Task: estimate the r2SCAN result for the (111̄) monoclinic Sr₅Ge₂N₆ surface in C2/c (Sr-terminated, with N beneath).
Answer: γ_surf 0.86 J m-2